InWO4 (Cmmm, No. 65), neutral V_O center, site 4i at 0 0.32 0, O-rich | r2SCAN+U | defect formation enthalpy ΔHf 5.10 eV